Simulation summary

r²SCAN ΔSCF on r²SCAN+rVV10 geometries run on surface-hydroxylated bixbyite-structured In2O3(111) bearing 3.4 bridge-bonded OH per nm², surface In atom (bonded to 5 O, and to N of the adsorbate; 1.0 Å below the adsorbate-free surface's top heavy atom) beside the adsorbed product of the step O-H* + Hf(NEtMe)4 → O-Hf(NEtMe)3* + HNEtMe, surface coverage 0.56 nm⁻² (remark: its lab check passed, but had no case like this; its calibration, in a metal, may not carry over; the product may have lower forms) finished: core-level In 3d5/2 binding energy (from the vacuum level of the adsorbate-free surface, calibrated to one measured line) = 448.25 eV